At the r²SCAN+rVV10 level, CTe2 (P41212, tetragonal) (at p = 2 GPa) shows an enthalpy relative to the P42/mnm structure of -260.2 meV/atom.
According to r²SCAN+D3(BJ), Be2F3I (Cm) has a volume of 18.7 Å³ per atom.
At the LDA level, CaCo3CuB (P6/mmm, hexagonal) shows a magnetic moment of 0.37 μB per atom.
At the rev-vdW-DF2 level, BiNb2Te3 (P-3m1) shows a formation energy of 0.03 eV per atom.